## beta-gallium oxide [#12], lithium replacing gallium adjacent to sulfur replacing oxygen (LiGa–SO), most stable configuration of each charge state
r²SCAN results
remark: not checked against measurements
minimum eigenvalue of the elastic dipole tensor P(q = -2), electron chemical potential at the VBM (positive for a defect that expands the host): 10.1 eV
intermediate principal component of the defect elastic dipole in charge state -2, Fermi energy at the valence-band maximum, positive for a defect that expands the host: 12.7 eV
largest principal value of the elastic dipole tensor in charge state -2 with the Fermi level at the VBM (positive for lattice expansion): 16.4 eV

## sphalerite zinc selenide, phosphorus replacing selenium (PSe), most stable configuration of each charge state
HSE06 results
remark: not checked against measurements
minimum eigenvalue of the elastic dipole tensor P(q = +1), electron chemical potential at the VBM (positive for a defect that expands the host): 2.2 eV
intermediate principal component of the defect elastic dipole in charge state +1, Fermi energy at the valence-band maximum, positive for a defect that expands the host: 6.9 eV
largest principal value of the elastic dipole tensor in charge state +1 with the Fermi level at the VBM (positive for lattice expansion): 10.3 eV